DFT results

We ran HSE06 + Boltzmann transport with a constant relaxation time on GaPtSc (Pnma, #62) (r2SCAN-optimized geometry with lattice parameters b < a < c) (remark: the same calculation in r2SCAN missed its lab check on Hall coefficients for a constant mean free path; a component's sign depends on the scattering that is assumed; so anisotropic that a polycrystal's value can lie far from the mean) and found that its ordinary Hall effect (OHE) coefficient in a weak a-axis magnetic field at 295 K (negative for electrons) is 5.94 ×10⁻¹⁰ m³/C, its initial slope dρ_H/dB of the ordinary Hall resistivity for B ∥ b at 295 K (negative if electron-like) is 1.98 ×10⁻¹⁰ m³/C, its 295 K low-field ordinary Hall coefficient (B along c, electrons negative, holes positive) is 1.46 ×10⁻¹⁰ m³/C and its 295 K ordinary Hall coeff. (low field, avg. over directions, − for electrons, + for holes) is 3.13 ×10⁻¹⁰ m³/C.